CaNi2P2 (space group No. 139), (103) slab, Ni termination above P / r²SCAN / shift of the outer Ni atoms toward the vacuum, relative to the slab midplane -0.35 Å
CaNi2Al8 (space group No. 55), (100) slab, Al termination above CaNiAl3 / r²SCAN / shift of the outer Al atoms toward the vacuum, relative to the slab midplane -0.17 Å
Ba6Bi2Te3O18 (space group No. 71), (011) slab, Ba termination above O and 2 O / r²SCAN / shift of the outer Ba atoms toward the vacuum, relative to the slab midplane -0.30 Å
CsSH (space group No. 87), (101) slab, Cs termination above CsS2H / r2SCAN+rVV10 / shift of the outer Cs atoms toward the vacuum, relative to the slab midplane -0.04 Å
Cs3Y2Br9 (space group R-3c), (11-20) surface, ending in 2 Br over 2 Cs / r2SCAN+rVV10 / shift of the outer Br atoms toward the vacuum, relative to the slab midplane -0.02 Å
B2 NiAl (space group No. 221), (100) slab, a half layer of Ni termination above Al / r²SCAN / shift of the outer Ni atoms toward the vacuum, relative to the slab midplane -0.15 Å
Sc4Ni2IrCu (space group No. 166), (10-11) slab, a half layer of Cu termination above Sc / r²SCAN / shift of the outer Cu atoms toward the vacuum, relative to the slab midplane -0.20 Å
Co3Si (space group No. 194), (10-10) slab, CoSi termination above 2 Co / r²SCAN / shift of the outer Si atoms toward the vacuum, relative to the slab midplane -0.09 Å / shift of the outer Co atoms toward the vacuum, relative to the slab midplane -0.18 Å
Ba3AlAs3 (space group No. 64), (100) slab, 2 Ba termination above 2 As / r2SCAN+rVV10 / shift of the outer Ba atoms toward the vacuum, relative to the slab midplane -0.04 Å
TaCo4Ga3 (space group No. 139), (100) slab, TaCo4Ga3 termination above TaCo4Ga3 / r²SCAN / shift of the outer Ta atoms toward the vacuum, relative to the slab midplane -0.03 Å
ThIr2Si2 (space group No. 129), (112) slab, IrSi termination above Th2Ir2Si2 / r²SCAN / shift of the outer Si atoms toward the vacuum, relative to the slab midplane -0.06 Å / shift of the outer Ir atoms toward the vacuum, relative to the slab midplane -0.15 Å
ZnNiO2 (space group No. 166), (10-14) slab, ZnNiO2 termination above ZnNiO2 / r2SCAN+U / shift of the outer O atoms toward the vacuum, relative to the slab midplane 0.00 Å / shift of the outer Ni atoms toward the vacuum, relative to the slab midplane -0.04 Å / shift of the outer Zn atoms toward the vacuum, relative to the slab midplane -0.03 Å